Calculated properties

DFT-HSE06 predicts that an N vacancy near the interface of SiO2 on Si3N4 (0.7 Å into the amorphous Si3N4 from interface 1, at a site bonded to 3 Si) (remark: one site in one model) has a net spin polarization N↑ − N↓ in charge state -1 of 0.00 μB and a nearest Si–Si spacing across the vacancy for q = -1 of 2.37 Å.
HSE06 on r²SCAN geometries predicts that an In atom (bonded to 6 O; 3.93 Å from the defect) at an O vacancy (charge +2; the missing O was bonded to 2 In and 2 Ga; nearest metals Ga at 2.2 Å, In at 2.6 Å, In at 2.7 Å, Ga at 2.7 Å and Ga at 3.4 Å) in amorphous In-Ga oxide (In:Ga = 2:1) (remark: such values missed their lab check, which had only other elements; a learned potential made the glass) has a C_Q (e²qQ/h) of ¹¹⁵In of 203 MHz.
rev-vdW-DF2 predicts that the reaction SiC* → C* + Si* on Si-terminated NbSi2(10-12) (remark: not checked against measurements) has a reaction energy with each species adsorbed separately of 0.89 eV.
ωB97M(2) with measured sublimation enthalpies predicts that the reaction 1/2 [RhCl(PF3)2]2(g) + 1/3 NH3(g) → Rh(s) + 2 PF3(g) + 1/6 N2(g) + HCl(g) (remark: the same calculation in ωB97M-V missed its lab check) has an enthalpy of reaction at 298 K of 1.25 eV.
DFT-r2SCAN predicts that a Zn atom (bonded to 4 O at 1.94 to 2.02 Å) in a-GaZnO (Ga:Zn = 1:5) (defect-free, quenched sample 1) (remark: such values missed their lab check; a learned potential made the glass) has an electric quadrupole interaction constant C_Q(⁶⁷Zn) of -13.0 MHz and a quadrupole asymmetry parameter η of 0.87.
harmonic transition-state theory on optB88-vdW//rev-vdW-DF2 predicts that the splitting of N2H4* into 2 NH2* on the ruthenium (0001) facet bearing an acetylacetonate (acac) adlayer of 1.9 ligands per nm² (1.59 nm² cell, acac: acetylacetonate) (remark: the same calculation in rev-vdW-DF2 missed its lab check on clean surfaces' barriers; any barrier to entering the layer is left out) has a log10 of the reactive sticking coefficient at 300 °C, neglecting site blocking by the layer of 0.0.
rev-vdW-DF2 predicts that SiI3(ads) on Ti5Si3(0001) with Si/Ti termination (remark: this method missed its lab check; the program warned about an electronic state; some starts fell apart, so it may be short-lived) has a formation energy E_f with respect to gaseous HI, SiH4 and H2 of -5.54 eV.
DFT-r2SCAN predicts that an O atom (bonded to 1 In and 3 Zn; 3.25 Å from the defect) at interstitial H (charge -1; as a hydroxyl; nearest metals Ga at 2.4 Å, Zn at 2.4 Å, Zn at 2.6 Å, Zn at 2.7 Å and Zn at 2.9 Å) in amorphous In-Ga-Zn-O (In:Ga:Zn = 2:1:2) (remark: such values missed their lab check; a learned potential made the glass; metals trap two of the electrons, and in HSE06 such forms are almost never as stable as charge +1; includes a lasting rearrangement of the glass) has a ¹⁷O quadrupolar coupling constant C_Q of 4.11 MHz and a quadrupole asymmetry parameter η of 0.57.
PBEsol on HSE06 geometries predicts that the fluorine-magnesium pair (F_i–Mg_Zn) in InGaZnO4 (P2/m) (Ga and Zn ordered in rows, charge 0, spin 1/2, about C1 symmetry, nucleus: Zn with 5 O at 1.96 to 2.08 Å, 2.08 Å from the atom with the most spin) (remark: a lower, rearranged state exists) has a quadrupole coupling constant of ⁶⁷Zn of -12.3 MHz and a spin-up minus spin-down electron count in the atom's Voronoi cell of 0.017 electrons.
DFT-HSE06 predicts that a regular Si-O bond near the interface of SiO2 on Si0.75Ge0.25(001) strained to Si (0.6 Å into the Si0.75Ge0.25 from interface 1, total charge 0, reaction: Si-O + H2 → Si-H + H-O) (remark: one path at one site in one model; the reactants have a lower arrangement; not checked against measurements) has an EIS relative to neutral site + H2(g) of 0.32 eV.
DD-r²SCAN gives the vacancy-vacancy pair (Va_O–Va_O) in zircon (ZrSiO4) (in its lowest form at each charge) (remark: not checked against measurements) a charge-state transition level (0/+) referenced to the VBM of 4.67 eV, a pressure coefficient of ε(+1/0) − EV of -8 meV/GPa and a rate of change with pressure of EC − ET for the (+1/0) level of 35 meV/GPa.
ωB97M-V//ωB97X-D3(BJ) gives the gas-phase dissociation SnCl3(NEtMe)⁻ → SnCl3⁻ + NEtMe (remark: not checked against measurements) a reaction energy for dissociation at 0 K of 0.35 eV.
transition-state theory on rev-vdW-DF2//r²SCAN+rVV10 gives the reaction O-H* + HfCp2Me2 → O-Hf(C5H5)2Me* + CH4 (HfCp2Me2 = bis(cyclopentadienyl)dimethylhafnium) on OH-terminated amorphous HfO2 (6.7 OH nm⁻²) (1.19 nm² cell, gas at 10 Pa) (remark: this method missed its lab check on sticking probabilities; one patch of a glass that a learned potential made) a log10 of the net rate per site in s⁻¹ at 150 °C, ignoring competing reactions of 0.4, a log10 of the net rate per site in s⁻¹ at 250 °C, ignoring competing reactions of -0.2, a log10 of the net rate per site in s⁻¹ at 350 °C, ignoring competing reactions of -0.6 and a log10 of the net rate per site in s⁻¹ at 450 °C, ignoring competing reactions of -0.9.
LAK on r²SCAN geometries predicts that an In atom (bonded to 5 O; to 6 O without the defect; 2.10 Å from the defect) at an O vacancy (charge 0; the missing O was bonded to 2 In and 1 Zn; nearest metals Zn at 1.7 Å, In at 1.9 Å, In at 2.1 Å, In at 3.3 Å and Zn at 3.5 Å) in amorphous In-Ga-Zn oxide (In:Ga:Zn = 2:1:3) (remark: such values missed their lab check, which had only other elements; a learned potential made the glass; it may ionize in a larger cell) has a C_Q (e²qQ/h) of ¹¹⁵In of 285 MHz.
RPBE//rev-vdW-DF2 predicts that the reaction H2O* + Cl* → HCl* + OH* on Si-terminated TaSi2(10-12) (remark: not checked against measurements) has a reaction energy with each species adsorbed separately of 0.31 eV.
LAK gives F-for-O substitution in the TiN(001)/a-HfO2/TiN(001) stack (excess O: 5.2 nm⁻²) (5.2 Å from the electrode's outer plane at interface 1, in the amorphous HfO2, at a site bonded to 3 Hf, 8.6×10¹³ per cm²) (remark: one site in one model) an electron transfer to the electrode from the defect (QTAIM/Bader), number of electrons of 0.47 and an atoms-in-molecules (AIM) net charge on the fluorine atom of -0.82 e.